PBEsol (partly with r²SCAN force constants) + T-matrix and Boltzmann transport run on β-trisilicon tetranitride, H atom occupying a N lattice site, N(2c) site on the threefold axis, neutral, off-center H, defect concentration 1 × 10²⁰ cm⁻³, directionally averaged (remark: the same calculation in r2SCAN missed its lab check; this method makes the pure crystal's conductivity far too high; rough, as an atom is too loosely held to be harmonic) finished: lattice thermal conductivity κL at 300 K for a boundary mean free path of 20 nm = 16.5 W/(m K), lattice thermal conductivity κL at 300 K for a boundary mean free path of 100 nm = 29.4 W/(m K), lattice thermal conductivity κL at 300 K for a boundary mean free path of 1000 nm = 44.2 W/(m K)